First-principles data

At the MS2 level, Ag3Cu3Sn2 (#25) shows a density of states within about 0.2 eV of the Fermi level of 0.268 states/eV per atom. At the WC level, zinc-blende ZnS (under biaxial strain of -1% in the (111) plane) shows a lowest optical phonon at the zone centre (negative if imaginary) of 288.7 cm⁻¹. According to DFT (LDA), ordered Sc0.625Al0.375N (#166) (under uniaxial strain of -4.5% in the [1-100] direction) has a calculated band gap of 0.2 eV. At the DFT-PBEsol level, FeCoPt (#44) (under uniaxial strain of -1% in the [010] direction) shows a net magnetic moment of 1.6 μB per atom. According to PBEsol+U, a sheet of NiV2O6 (isotropic in-plane strain of +0.5%) has a largest spin moment on one atom of 1.644 μB. According to LAK, a sheet of InS has an ionization potential of 6.6 eV. According to DFT-PBEsol, Ga2O3 (#148) (under uniaxial strain of +2.4% in the [0001] direction) has a lattice constant a of 5.016 Å, a lattice constant c of 14.24 Å, a density of 6.020 g/cm³, a mean distance to the nearest neighbour of 1.926 Å, a shortest distance from O to its first shell of neighbours of 1.906 Å and a longest distance from O to its first shell of neighbours of 2.142 Å. In experiments on unstrained Ga2O3 (α, R-3c), the density is 6.44 g/cm³ (X-ray density). At the DFT-PBEsol level, simple cubic Sn shows a bulk modulus of 56 GPa. Experimentally, Sn (I41/amd) has a bulk modulus of 58.2 GPa (cast). At the DFT-PBEsol level, Pb2HfTiO6 (#25) (+1% (001) biaxial strain, out-of-plane dimension fixed) shows a lowest optical phonon at the zone centre (negative if imaginary) of -68.07 cm⁻¹. At the MACE-MPA-0 (machine-learned potential) level, In2Ga3Al3N8 (#6) shows a formation energy of -0.7 eV per atom. According to DFT-PBEsol, Au3AsSe3 (R3c) has a volume of 22 Å³ per atom. At the revTPSS level, Ru3IrO8 (C2/m) shows a density of states within about 0.4 eV of the Fermi level of 0.506 states/eV per atom.